First-principles data

When Al3InTe4 [P6_3mc, no. 186] is calculated with r2SCAN+rVV10 and r2SCAN, the position of the strongest infrared absorption band is 255 cm^-1, the integrated IR intensity (strongest peak) is 444 km/mol, the total infrared intensity is 1324 km/mol and the wavenumber of the highest-lying longitudinal polar phonon is 433 cm^-1.
When zirconium digermanide [Cmcm, no. 63] is calculated with r²SCAN, the plasma frequency ωp is 3.6 eV, the vF,rms is 0.59 ×10⁶ m/s, the logarithmic average phonon frequency ω_log is 20 meV, the coupling-weighted RMS phonon energy is 22 meV, the λ⟨ω²⟩ is 140 meV² and the median phonon energy weighted by α²F(ω)/ω is 22 meV.